Formula; Space group; Case; Functional; Electronic density of states near the Fermi level (within about 0.4 eV) [states/eV per atom]
Cs₂HgF₅ (cesium mercury fluoride); P4/mmm; In incorporated on the Hg sublattice, 1 in 4; r2SCAN meta-GGA; 0.311